Computed values

r2SCAN+rVV10 with HSE06 band edges predicts that rhombohedral Ga2O3(10-11) with a hexagonal BeO(10-10) overlayer has a valence offset (film less substrate) of 0.33 eV and a conduction offset (film less substrate) of 5.29 eV.

r2SCAN+rVV10 gives hexagonal NbSe2(0001) with a tetragonal TiGa3(101) overlayer a work of separation of 1.36 J/m², a shortest distance across of 2.36 Å and a contact potential of -1.25 eV.

DFT-r2SCAN predicts that an AgNb/a-SiO2 stack (remark: a learned potential made the glass) has an effective work function of 3.792 eV, a work function of the parted electrode of 3.931 eV and a unrelaxed work of separation of 0.268 J/m².

r2SCAN with HSE06's opening gives a-SiO2/largely crystalline HfO2 with a dipole layer of mixed oxide, 75% W plus 25% Rb (remark: a learned potential made the glass) a calculated slab gap of 3.682 eV.